Computed values

Calculations on neutral Ag on the Se site in AgS₂SeY₄ (space group P2/m, no. 10) (32-atom cell, μ_i = μ_i(pure element)) with r²SCAN+SOC (remark: doubtful: it includes the strain energy of another functional's geometry) yield a formation energy of 3.76 eV.
With hybrid DFT (HSE06), we obtain for a neutral missing Si atom (next to 2 Hf, 4 Pt and 2 Si) in HfMoPt₄Si₆ (space group Pm, no. 6) (24-atom cell, μ_i = μ_i(pure element)) (remark: doubtful: it includes the strain energy of another functional's geometry) a formation energy of 2.14 eV.
With DFT (r2SCAN), we obtain for a neutral missing Si atom (next to 3 C and 1 Ge) in C₃GeSi₄ (space group Pmn2₁, no. 31) (32-atom cell, μ_i = μ_i(pure element)) a formation energy of 0.60 eV.
Calculations on a neutral missing Sr atom in AuCa₂Sr (space group P4/mmm, no. 123) (32-atom cell, μ_i = μ_i(pure element)) with r²SCAN+SOC yield a formation energy of 0.45 eV.
Calculations on a neutral missing As atom in As₂BaNiTi (space group I4̄m2, no. 119) (25-atom cell, μ_i = μ_i(pure element)) with DFT-PBEsol yield a formation energy of 3.46 eV.
Calculations on neutral Ga on the As site (site 4 of 5) in As₅GaIn₇P₃ (space group P1, no. 1) (32-atom cell, μ_i = μ_i(pure element)) with hybrid DFT (HSE06) (remark: doubtful: it includes the strain energy of another functional's geometry) yield a formation energy of 2.47 eV.
Calculations on a neutral missing Mg atom (site 2 of 2) in FeGeMg₂Rh₄ (space group P4/mmm, no. 123) (32-atom cell, μ_i = μ_i(pure element)) with DFT-PBEsol yield a formation energy of 2.61 eV.
With DFT-PBEsol, we obtain for a neutral missing Mg atom in In₅MgNi (space group P4/mmm, no. 123) (28-atom cell, μ_i = μ_i(pure element)) a formation energy of 0.26 eV.
With hybrid DFT (HSE06), we obtain for neutral In on the Ag site (site 3 of 8) in Ag₈AuIn₃ (space group P3m1, no. 156) (48-atom cell, μ_i = μ_i(pure element)) (remark: doubtful: it includes the strain energy of another functional's geometry) a formation energy of -0.37 eV.
Calculations on neutral Ga on the Al site (site 2 of 2) in Al₂As₃Ga₄P₃ (space group Pm, no. 6) (24-atom cell, μ_i = μ_i(pure element)) with DFT-PBEsol yield a formation energy of 0.31 eV.
Calculations on the neutral P self-interstitial in Al₅As₇In₃P (space group Cm, no. 8) (48-atom cell, μ_i = μ_i(pure element)) with DFT (LDA) (remark: doubtful: it includes the strain energy of another functional's geometry) yield a formation energy of 2.14 eV.
Calculations on a neutral Ge vacancy (site 2 of 2) in SnGe2Si3N8 (space group Pm) (28-atom cell, from the pure elements) with MACE-MPA-0 (machine-learned potential) yield a formation energy of 8.02 eV.
With DFT (r2SCAN), we obtain for a neutral N vacancy in Al4NP2As (space group Pmm2) (32-atom cell, from the pure elements) a formation energy of 3.65 eV.
Calculations on the neutral S self-interstitial in Hf₂S₃Se (space group Pm, no. 6) (24-atom cell, μ_i = μ_i(pure element)) with WC (remark: doubtful: it includes the strain energy of another functional's geometry) yield a formation energy of 0.89 eV.
Calculations on a neutral O vacancy in Mn3O4 (space group I41/a) (28-atom cell, O-rich) with DFT (r2SCAN) yield a formation energy of 4.45 eV.
Calculations on a neutral missing W atom in FeIr₂W (space group P4/mmm, no. 123) (32-atom cell, μ_i = μ_i(pure element)) with DFT-PBEsol yield a formation energy of 2.69 eV.
With DFT (r2SCAN), we obtain for neutral Ge on the Si site (site 2 of 4) in GeSi₄Sn₃ (space group P3m1, no. 156) (32-atom cell, μ_i = μ_i(pure element)) a formation energy of -0.13 eV.
Calculations on neutral Al on the Nb site in AlFeMnNb (space group F4̄3m, no. 216) (32-atom cell, μ_i = μ_i(pure element)) with MS1 (remark: doubtful: it includes the strain energy of another functional's geometry) yield a formation energy of -0.46 eV.
With DFT-PBEsol, we obtain for neutral Ta on the Ti site in Mo₄TaTi (space group Cmmm, no. 65) (36-atom cell, μ_i = μ_i(pure element)) a formation energy of 0.02 eV.
With SevenNet-0 (machine-learned potential), we obtain for the neutral I self-interstitial in Bi₂IInSe₄ (space group C2/m, no. 12) (24-atom cell, μ_i = μ_i(pure element)) a formation energy of 0.74 eV.
Calculations on a neutral missing Cu atom in CCuNiY₂ (space group P4/mmm, no. 123) (30-atom cell, μ_i = μ_i(pure element)) with AM05 (remark: doubtful: it includes the strain energy of another functional's geometry) yield a formation energy of 0.49 eV.
With DFT (r2SCAN), we obtain for neutral In on the Cu site in Cl₄CuIn (space group I4̄, no. 82) (30-atom cell, μ_i = μ_i(pure element)) a formation energy of -0.04 eV.
Calculations on a neutral missing Ru atom (13-fold site) in Ru₃Si₂W (space group P4/mmm, no. 123) (24-atom cell, μ_i = μ_i(pure element)) with rev-vdW-DF2 (remark: doubtful: it includes the strain energy of another functional's geometry) yield a formation energy of 2.54 eV.
With DFT (r2SCAN), we obtain for a neutral missing O atom (site 1 of 4) in JBW zeolite O₂Si (Si-rich environment, 36 atoms per supercell) a formation energy of 1.70 eV.